DFT results

Compound & Space group & Theory & Result \\
\hline
GdBO3 & Pnma & r²SCAN & heat of formation -2.84 eV/atom \\
KNbBr6 & I-4 & r2SCAN+rVV10 & volume per atom 33.5 Å³/atom \\
Mg4Ni2PtO8 & I4/mmm & r²SCAN & largest altermagnetic band splitting 0.43 eV; avg. altermagnetic splitting ΔE_avg 0.052 eV; energy by which the lowest altermagnetic ordering is favored over its best non-AM competitor 47.2 meV per magnetic atom \\
Ra2SrMoO6 & I4/m & r²SCAN & volume per atom 16.3 Å³/atom \\